With r2SCAN, we obtain for an additional He atom in a-Ti37Al27C36 (mean over cells, migration-limiting transition state of the easiest endless route) (remark: a learned potential made the glass) a distance from He to the nearest host atom of 1.92 Å and a coordination number of He of 4.